Task: estimate the r2SCAN result for CoAl₅ (I4/mcm, tetragonal).
Answer: average volume per atom 15.3 A^3/atom